First-principles data

With HSE06, we obtain for Gd on the Mg site (GdMg) in Mg3CdTe4 (P-43m, no. 215) (ordered alloy) a distance from the Gd atom to its nearest neighbour, Te (charge +1) of 2.94 Å, a displacement of the Gd atom from the lattice site (charge +1) of 0.02 Å, a distance from the Gd atom to its nearest neighbour, Te (charge -1) of 2.96 Å and a displacement of the Gd atom from the lattice site (charge -1) of 0.34 Å.